DFT results

With GGA-PBEsol, we obtain for the Cu impurity on the (110) surface of W (#229) (unreconstructed, with the step along [1-11], on the vicinal (5 4 -1) surface with terraces 11.6 Å wide, one Cu per 8.2 Å of step, with Cu attached to the step as an adatom) (remark: converged only to about 0.04 eV) a work function change relative to the clean surface of -0.03 eV.
With HSE06 on r²SCAN geometries, we obtain for an O atom (bonded to 1 Ga and 3 Zn; 2.51 Å from the defect) at interstitial H (charge -1; as H on metal; nearest metals Ga at 1.8 Å, Zn at 1.8 Å, Zn at 2.0 Å, Ga at 2.7 Å and In at 3.5 Å) in a-InGaZnO<sub>4</sub> (cooling rate 270 K/ps) (remark: such values missed their lab check; a learned potential made the glass; usually not the lowest form at this charge) a ¹⁷O NMR quadrupolar coupling parameter C_Q of -4.13 MHz.
With PBEsol on HSE06 geometries, we obtain for the (V<sub>Si</sub>–O<sub>C</sub>) defect complex in 4H-SiC (4H polytype, charge +1, spin 3/2, on the hexagonal site of C and the quasi-cubic site of Si, about Cs symmetry) (remark: a state with opposed spins is lower; not HSE06's ground state) a net unpaired spin on all carbon atoms combined of 2.72 electrons, a net unpaired spin on all oxygen atoms combined of 0.02 electrons and a net unpaired spin on all silicon atoms combined of 0.26 electrons.
Calculations on gaseous InMe (name: methylindium) with PBE0-D3(BJ)//ωB97X-D3(BJ) (remark: not checked against measurements) yield an IE_v of 7.45 eV and an IE_ad of 7.29 eV.
Calculations on a Pca2_1 Hf<sub>0.5</sub>Zr<sub>0.5</sub>O<sub>2</sub> (001) slab in vacuum (6 cation layers) (polar axis c, Hf and Zr in alternate planes, with 2 × (O replaced by NH) on each face per 26 Å² cell, faces named by its polarization as cut) with one-shot HSE06 on r²SCAN+rVV10 orbitals and geometries (remark: not checked against measurements) yield a relative energy of the parent bulk polymorph, referenced to bulk monoclinic P21/c of 66.7 meV per cation.
With PBEsol + Boltzmann transport with a constant mean free path, we obtain for CaZn<sub>11</sub> (#141) (r2SCAN structure) (remark: the same calculation in r2SCAN missed its lab check; the mean Hall coefficient's sign depends on the scattering that is assumed) an ordinary R<sub>H</sub> (B ∥ a, B → 0, 295 K) of 2.82 ×10⁻¹⁰ m³/C, a normal Hall coefficient at 295 K in a weak magnetic field parallel to c (negative for n-type conduction) of 1.32 ×10⁻¹⁰ m³/C and an ordinary ⟨R<sub>H</sub>⟩ (295 K, B → 0, orientation average) of 2.32 ×10⁻¹⁰ m³/C.
Calculations on a Cl atom (bonded to Nb; Cl-Nb 2.26 Å) of intact adsorbed NbCl5 on H-terminated Si(100)-(2×1) (one H per dimer atom) (coverage 0.85 per nm²) with PBEsol ΔSCF on r²SCAN+rVV10 geometries (remark: its lab check passed, but had no case like this; less sure, as electrons probably drifted into a level that the hole pulls down) yield a Cl 2p3/2 BE (vs. E<sub>vac</sub> of the adsorbate-free surface, one-point calibration to experiment) of 204.31 eV.
Calculations on O atom loss from gaseous Hf(O)H<sub>2</sub> to form HfH<sub>2</sub> with CCSD(T)//ωB97X-D3(BJ) (remark: not checked against measurements) yield a BDE at 0 K of 7.91 eV.
With B2GP-PLYP-D3(BJ)//ωB97X-D3(BJ), we obtain for gaseous RuF(CO)3 (name: tricarbonylfluororuthenium) (remark: not checked against measurements) an IE_v of 9.45 eV, an IE_ad of 8.17 eV, a vertical EA of 2.73 eV and an adiabatic EA of 3.11 eV.
With GGA-PBEsol, we obtain for perovskite BaTiO<sub>3</sub> with 1 Ti replaced by Ga and 1 O by F in a supercell of 8 formula units (lowest arrangement found, stress-free, space group Cm, pseudocubic axes a ≤ b ≤ c, single domain at 0 K and fixed strain) (remark: the same calculation in r2SCAN+rVV10 missed its lab check; functionals disagree over twofold along one direction; the cell is polar, so this may be a frozen ferroelectric's response) a minimum principal static relative permittivity of 28.1, a middle principal value of the diagonalised static permittivity tensor of 117 and a static dielectric constant ε<sub>s</sub> (largest principal component) of 149.
Calculations on single Ag atom on freestanding pristine monolayer WSe<sub>2</sub> in the 1H phase with HSE06+rVV10 on r²SCAN+rVV10 geometries (remark: not checked against measurements) yield an E<sub>b</sub> for penetration through the sheet, from the landing site of 4.52 eV.
Calculations on the replacement of H<sub>2</sub>O in [SiF<sub>4</sub>(H<sub>2</sub>O)<sub>2</sub>] by F⁻ to form [SiF<sub>5</sub>(H<sub>2</sub>O)]⁻ in aqueous solution with ωB97M-V/SMD//B3LYP-D4 with 12 explicit outer waters (remark: this method missed its lab check; the method's mean absolute error on like measurements is 1.8 log units) yield a base-10 logarithm of the binding constant K at 25 °C of 5.9 and a ΔG°_rxn(25 °C) of -33.8 kJ mol⁻¹.
With r²SCAN, we obtain for the exchange of a host Al atom with a neighboring Al vacancy in Al<sub>3</sub>Zr (#221) (2.89 Å jump with fractional vector 0.5, 0.5, 0) (remark: not checked against measurements) a saddle-point energy relative to the initial state of 1.00 eV.
With r²SCAN with a full core hole, we obtain for an O atom (neighbours In at 2.12 Å (which has 6 O), Zn at 2.14 Å (5 O), In at 2.16 Å (5 O), Zn at 2.17 Å (5 O)) in amorphous In-Ga-Zn oxide (In:Ga:Zn = 1:1:2) (defect-free, quenched sample 2, 1 eV broadening, energy scale calibrated to ZnO's measured peak) (remark: such values missed their lab check; a learned potential made the glass) a photon energy at which the O K-edge absorption cross section first reaches 0.25 Mb of 531.33 eV, an O K-edge XAS centroid (528–548 eV) of 538.12 eV, an O K-edge NEXAFS peak position (1st of 3) of 535.6 eV, a photon energy of O K-edge absorption peak 2 of 3 of 538.4 eV and a photon energy at the 3rd of 3 O K-edge absorption maxima of 545.4 eV.
Calculations on monoclinic (P21/c) Hf0.5Zr0.5O2 with Ca on 9.38% of the cation sites and compensating vacancies on 4.69% of the O sites (stress-free, one quasi-random Zr15Hf14Ca3O61 cell) with r²SCAN+rVV10 (remark: not checked against measurements) yield a shortest cell edge in the pseudocubic setting of 5.159 Å, an intermediate-length cell edge in the pseudocubic setting of 5.184 Å and a maximum pseudocubic lattice parameter of 5.313 Å.
With ωB97M-V//ωB97X-D3(BJ), we obtain for gaseous MoCl2(OMe)⁻ (anion of: dichloro(methoxo)molybdenum) a GS spin multiplicity of 5.